rVV10 run on GeAs2Te4 (space group R-3m) finished: mean atomic volume = 29.4 Å³ per atom
DFT-r2SCAN run on tantalum vanadium germanide (TaVGe) (space group P4/nmm, No. 129), (1 0 0) surface plane, 8.9 Å film finished: density of electronic states g(E) within roughly 0.2 eV on either side of the Fermi level = 0.689 states/eV per atom
DFT-HSE06 run on calcium zinc fluoride (CaZn3F8) (space group Cm, No. 8), neutral fluorine vacancy (VF) (site 5 of 8), 36-atom cell, from the pure elements (remark: doubtful: it includes the strain energy of another functional's geometry) finished: defect formation enthalpy ΔHf = 6.03 eV
DFT-PBEsol run on ScCu9Ga2 (space group C2/m) finished: density of electronic states g(E) within roughly 0.4 eV on either side of the Fermi level = 0.468 states/eV per atom